Calculated properties

[Zr(C$_2$O$_4$)(OH)$_2$(H$_2$O)$_3$] species in an aqueous medium, pentagonal bipyramidal, singlet, ligand bound by 2 carboxyl O; ligand, in any protonation state: oxalate by ωB97M-V/SMD//B3LYP-D4 with no outer waters -> HOMO energy -9.997 eV, LUMO energy (may be a diffuse state) 0.565 eV, continuum solvation energy -281.2 kJ/mol, dipole moment 24.12 D
(2×1)-reconstructed Si(100) carrying one Cl on every dimer atom, etch step (*Si)2(*SiCl)SiCl + H(g) → (*Si)2SiHCl + *SiCl• (H• breaking the Si-Si dimer bond), 1.18 nm^2 surface supercell by r²SCAN+rVV10 -> length of the new Si-H bond in the product 1.49 Å